bare Ru(0001) slab, (cyclopentadienyl)tris(dimethylamido)hafnium adsorbed on a full inhibitor layer of 1-hexyne (bound by BuCCH → C6H9* + ½ H2; 6.3 per nm²), less one molecule per cell,, 1.57 nm² cell
functional: r²SCAN+rVV10
remark: not checked against measurements
molecular E_ads, negative for exothermic adsorption: -0.59 eV

NH₃ on unpassivated amorphous HfO₂, coverage 0.84 per nm², intact
functional: r²SCAN+rVV10
remark: one small patch, and a learned potential made the glass
minimum N-Hf distance between adsorbate N and surface Hf: 2.31 Å
shortest N-H···O hydrogen bond length, from adsorbate H to acceptor O: 2.01 Å
largest change in N-H bond length on adsorption: 0.020 Å

[MoO₂(C₂H₄NO₂)(C₂H₅NO₂)(OH)] (solvent: water), distorted octahedral, singlet, ligand bound by 1 amine N and 2 carboxyl O, protonated at amine N; ligand, in any protonation state: glycinate
functional: B3LYP-D4/C-PCM with no outer waters
shortest Mo–O(carboxyl) bond length: 2.060 Å
max r(Mo–O) for bound carboxyl O: 2.296 Å
r(Mo–N_amine): 2.347 Å
shortest bond length from Mo to oxo: 1.707 Å
longest bond length from Mo to oxo: 1.719 Å
Mo–OH bond length: 1.887 Å

H interstitial near the amorphous HfO₂/amorphous InGaZn₄O₇ interface, 3.4 Å into the amorphous InGaZn4O7 from interface 1, bonded to 1 O at charge +1, bonded to 2 Zn at charge -1
functional: TASK
remark: one site in one model; one charge is only metastable; a charge may be bound only by the small cell; the same calculation in HSE06 missed its lab check
ε(+1/0) − E_VBM, a-InGaZn₄O₇: 4.59 eV

reaction Ti(C6H6)* → Ti(cyclo[CCHCHCHCHCH])* + H* on Al-terminated γ-TiAl(110)
functional: optB88-vdW//rev-vdW-DF2
remark: this method puts whole depositions too far uphill
reaction energy E_rxn, non-interacting separate adsorbates: 0.38 eV

rock-salt SnAs (Fm-3m)
functional: PBEsol + Boltzmann transport with electron-phonon scattering
remark: the same calculation in r2SCAN missed its lab check; the phonons aren't converged
electron-phonon resistivity ρ_e-ph at T = 295 K: 7.46 micro-ohm cm
electron mean free path λ at 295 K, from the ρλ product and the phonon-limited resistivity: 12.5 nm

wurtzite AlN(0001) capacitor with shorted CoAl(110) electrodes, 8 cation planes thick, CsCl-type CoAl strained to fit the film, abrupt single-domain model
functional: RPBE on r²SCAN+rVV10 geometries
remark: the same calculation in HSE06 missed its lab check
electron barrier Φ_e at the interface with negative bound polarization charge: 2.14 eV
φ_Bn at the interface where P points from the film into the electrode: 2.65 eV
Schottky barrier for holes Φ_Bp (P away from the contact): 2.21 eV
E_F − E_V at the interface that the polarisation points towards: 1.71 eV

amorphous In-Ga-Zn-O (In:Ga:Zn = 4:2:3), In atom (neighbours O at 2.07, 2.08, 2.10 and 2.13 Å; nearest metal Ga at 3.12 Å; 2.49 Å from the defect) at interstitial H (charge +1; as a hydroxyl; nearest metals Zn at 2.4 Å, In at 2.5 Å, Zn at 2.5 Å, In at 2.6 Å and In at 2.6 Å)
functional: HSE06 on r²SCAN geometries
remark: such values missed their lab check, which had only other elements; a learned potential made the glass
¹¹⁵In quadrupolar coupling constant C_Q: 193 MHz
quadrupolar asymmetry parameter η_Q: 0.58

gas-phase reaction LiF → Li + F
functional: ωB97M-V//PBE0-D3(BJ)
remark: not checked against measurements
bond dissociation enthalpy at 298 K: 570.8 kJ mol⁻¹
G(products) − G(reactants) at 298 K and 1 bar: 542 kJ mol⁻¹
G(products) − G(reactants) at 500 K and 1 bar: 522 kJ mol⁻¹
G(products) − G(reactants) at 700 K and 1 bar: 501 kJ mol⁻¹

amorphous SiO₂ with 4.1 OH/nm², reaction O-[C4H12NSi]* + Ru(EtCp)(dmpd) → O-Ru(EtCp)* + [C4H12NSi]dmpd (Ru(EtCp)(dmpd) = (2,4-dimethylpentadienyl)(ethylcyclopentadienyl)ruthenium) at a full inhibitor layer of bis(dimethylamino)dimethylsilane (bound by SiMe2(NMe2)2 + H* → SiC4H12N* + C2H7N; 2.1 per nm²), less one molecule per cell,, 1.45 nm² cell, gas at 10 Pa
functional: transition-state theory on rev-vdW-DF2//r²SCAN+rVV10
remark: not checked against measurements; from a constrained structure, not a true saddle; one patch of a glass that a learned potential made; the final products' energy is unknown; the reference layer relaxed to a lower form; the slab has a lower form; with estimated vibrations
log10 of the net rate per site in s⁻¹ at 150 °C, ignoring competing reactions: -36.4
log10 of the net rate per site in s⁻¹ at 250 °C, ignoring competing reactions: -29.7
log10 of the net rate per site in s⁻¹ at 350 °C, ignoring competing reactions: -25.2

SiO2 on 4H-SiC(11-20), C atom (bonded to 1 O at 1.47 Å and 3 Si at 1.88 to 1.93 Å; 0.6 Å into the 4H-SiC from the interface) in a stack
functional: r²SCAN ΔSCF on HSE06 geometries
remark: atoms' shifts narrowly missed their lab check; one small model of the interface
C 1s core-level shift with respect to the mean binding energy in the 4H-SiC interior: 1.66 eV

gas-phase reaction P(NEtMe)3 → P(NHMe)(NEtMe)2 + C2H4
functional: ωB97M(2)//PBE0-D3(BJ)
remark: not checked against measurements
enthalpy of activation at 298 K (one step): 272.7 kJ mol⁻¹

β-Ga₂O₃:Sb (C2/m) with [Sb] = 1.6×10²¹ cm⁻³ (4.17% of the Ga sites), periodic array of neutral dopants, site beside 6 O, at the undoped r2SCAN lattice, site symmetry m, no spin-orbit coupling
functional: TASK on r²SCAN geometries
remark: not checked against measurements; another form is close in energy, and other methods may prefer it
computed mean energy of the Sb s level in the gap (above the valence band edge): 2.67 eV
computed bottom of the Sb s level in the gap (above the valence band edge): 2.48 eV
computed top of the Sb s level in the gap (above the valence band edge): 2.74 eV
filling of the Sb s level in the gap: 100 %
share on Sb of the Sb s level in the gap: 36 %

gas-phase reaction Mg(NMe2)2 → Mg(NMe2) + NMe2
functional: a collision-limit estimate on CCSD(T)//PBE0-D3(BJ)
remark: not checked against measurements
log10 of an upper bound on the high-pressure rate constant in s⁻¹ at 200 °C: -12.1
log10 of an upper bound on the high-pressure rate constant in s⁻¹ at 300 °C: -6.6
log10 of an upper bound on the high-pressure rate constant in s⁻¹ at 400 °C: -2.7

amorphous In-Ga-Zn oxide (In:Ga:Zn = 1:2:1), In atom (neighbours O at 2.05, 2.10, 2.13, 2.16, 2.28 and 2.51 Å; nearest metal Ga at 2.81 Å; 4.12 Å from the defect) at interstitial H (charge 0; as unbonded H; nearest metals Zn at 2.3 Å, Ga at 2.5 Å, Zn at 2.7 Å, Ga at 2.7 Å and In at 2.7 Å)
functional: r²SCAN
remark: a learned potential made the glass; this form is never the stable one in HSE06
s-channel spin population in the atom's projector augmented-wave sphere: 0.005 electrons
l = 1 projected spin population in the atom's PAW augmentation sphere: 0.007 electrons
local d spin magnetization in the PAW sphere: 0.002 electrons

VOCl₂···HCl complex in the exit channel of the gas-phase abstraction reaction between VOCl₃ and atomic hydrogen, doublet
functional: ωB97X-D3(BJ)
length of the V–Cl bond that is cleaved in the reaction: 2.46 Å
Mayer bond order (MBO) of the V–Cl bond cleaved during the reaction: 0.43
separation of the hydrogen and chlorine atoms between which the reaction forms a bond: 1.29 Å
Mayer bond index of the H-Cl bond that the reaction creates: 0.92